Simulation summary

At the DFT (PBEsol) level, GdCuMnGe2 [I-4m2] ((100) biaxial strain, ε = -1.2%) shows a calculated band gap of 0.00 eV.
According to vdW-DF-cx, VWMoSi6 [Fmm2] (remark: doubtful: it includes the strain energy of another functional's geometry) has an energy of formation of -0.46 eV/atom.
At the HSE06+D3(BJ) level, Sr3Bi2O4Te2 [R-3m] (remark: without LO-TO splitting) shows a top optical phonon of 427 cm-1.
At the r2SCAN meta-GGA level, Cu2AlSi [Fm-3m] (remark: without LO-TO splitting) shows a top optical phonon of 244 cm-1.
At the PET-MAD-S 1.6 (machine-learned potential) level, ordered Cs0.2K0.4Na0.4H [C2/m] shows a transverse speed of sound in a polycrystal of 2.030 km/s and an elastic Debye temperature of 240.1 K.
According to DFT (PBEsol), ordered HgSn0.5Si0.5As2 [I-4] ((001) biaxial strain, ε = +1%) has an energy relative to the unstrained cell of 1.150 meV/atom and a mean in-plane stress, positive in tension of 0.703 GPa.
According to SOGGA, ZrCu4Ga [F-43m] has a density of states within about 0.4 eV of the Fermi level of 0.580 states/eV per atom.
At the LDA (VWN) level, Cs2SeCl4Br2 [I4/mmm] shows a calculated smallest direct gap of 2.414 eV.
At the PET-MAD-S 1.6 (machine-learned potential) level, FrPdO2 [Cmcm] (remark: without LO-TO splitting) shows a top optical phonon of 594 cm-1.
According to mBJ, NiS6F2 [C2/m] has a calculated smallest direct gap of 1.870 eV.
At the HSE06 hybrid DFT level, VCr2SiC4 [P3m1] shows a calculated band gap of 0.00 eV.
According to HSE06 hybrid DFT, Ti2Ir3RhSn2 [C222] has a volume of 15.5 Å³/atom.
At the AM05 level, Y4MgAg [P4/mmm] shows an energy of formation of -0.10 eV/atom.
At the HSE06 hybrid DFT level, Co2Fe3 [C2/m] ((001) biaxial strain, ε = -2.4%) shows a density of states within about 0.2 eV of the Fermi level of 0.277 states/eV per atom, a spin polarisation near the Fermi level of -21.45 %, a largest spin moment on one atom of 3.195 μB, an energy relative to the unstrained cell of 4.925 meV/atom and a mean in-plane stress, positive in tension of -5.142 GPa.
At the DFT-LDA level, Pb2TeI2 [R-3m] shows a mean electron mass of 0.20 m_e.
At the HSE06 hybrid DFT level, TaW5Nb2 [I4/mmm] shows a lowest optical phonon at the zone centre (negative if imaginary) of 147.8 cm⁻¹.
According to DFT (PBEsol), Ba2MgP2 [Cmc2_1] has an elastic Debye temperature of 263.6 K.
According to DFT-LDA, sphalerite-type CdSe (-1.5% [110] uniaxial strain) has an energy relative to the unstrained cell of 0.917 meV/atom and a uniaxial stress, positive in tension of -0.713 GPa.
At the DFT (PBEsol) level, ordered CsLi2P0.5Sb0.5 [Pmm2] shows an elastic Debye temperature of 197.1 K and a hole mass (harmonic mean over directions) of 0.384 m_e.
At the HISS level, B6P2AsSb3 [P3m1] ((10-10) biaxial strain, ε = -0.8%) shows a volume of 14.6 Å³/atom.
At the r2SCAN meta-GGA level, Zr4CN [Cmmm] ((010) biaxial strain, ε = +2%) (remark: without LO-TO splitting) shows a top optical phonon of 579 cm-1.
According to r2SCAN meta-GGA, MgZnYSi2 [Pmmm] has a volume of 18.6 Å³/atom.
At the r2SCAN meta-GGA level, CaMnSn [P4/nmm] (remark: not the ground state) shows an energy of formation of -0.48 eV/atom.
At the HISS+SOC level, Sc2HfInC [P4/mmm] (+1.5% uniaxial deformation along [110], cell otherwise fixed) shows a calculated band gap of 0.00 eV.
According to HSE06 hybrid DFT, AlVO4 [P2/c] has a calculated band gap of 2.80 eV.
According to r2SCAN meta-GGA, LuCuIn3 [I4mm] has a volume of 22.2 Å³/atom.
According to GFN1-xTB (tight binding), ordered Sn0.25Si0.25Ge0.5 [Fmm2] ((010) biaxial strain, ε = +4.5%) has an energy relative to the unstrained cell of 25.01 meV/atom and a mean in-plane stress, positive in tension of 3.328 GPa.
According to optB88-vdW, Al7P4As3 [R3m] (remark: doubtful: it includes the strain energy of another functional's geometry) has an energy of formation of -0.67 eV/atom.
At the r2SCAN meta-GGA level, IrRu3 [P6_3/mmc] shows a density of 15.06 g/cm³, a mean distance to the nearest neighbour of 2.652 Å, a lattice constant a of 5.425 Å, a lattice constant c of 4.287 Å and a mean distance from the Ir site to its 12 nearest neighbours of 2.686 Å.
At the HSE06 hybrid DFT level, CaZrGeO5 [C2/c] (+0.8% biaxial strain in the (001) plane) shows a calculated smallest direct gap of 5.621 eV.
At the HISS level, Re3N [P-6m2] shows a density of states within about 0.2 eV of the Fermi level of 0.343 states/eV per atom and a mean Fermi velocity of 7.328 10⁵ m/s.
At the HSE06 hybrid DFT level, ordered In0.8Al0.2P0.8As0.2 [Imm2] ((010) in-plane biaxial strain of +3%, no out-of-plane cell relaxation) shows a calculated band gap of 1.13 eV.